Simulation summary

When a Zn atom (bonded to 5 O; 3.97 Å from the defect) at interstitial H (charge -1; as H on metal; nearest metals Ga at 1.6 Å, Ga at 2.6 Å, In at 2.7 Å, Zn at 2.9 Å and Ga at 3.0 Å) in amorphous InGaZnO4 is calculated with r2SCAN meta-GGA (remark: such values missed their lab check; a learned potential made the glass; usually not the lowest form at this charge), the quadrupole coupling C_Q of ⁶⁷Zn is -24.8 MHz and the field-gradient asymmetry η is 0.51. When the reaction Ru(tmm)(CO)3 → Ru(tmm)(CO)2* + CO (Ru(tmm)(CO)3 = tricarbonyl(trimethylenemethane)ruthenium) on a-SiO2 (F coverage: 4.1 nm⁻²) (A = 1.45 nm² per cell) is calculated with ωB97M-V//r2SCAN+rVV10 (remark: r2SCAN+rVV10 missed its lab check on barriers; a lower path may exist; one patch of a glass that a learned potential made; the slab has a lower form), the activation barrier (from the adsorbed state) is 1.97 eV and the transition-state energy (relative to the separated reactants) is 1.23 eV.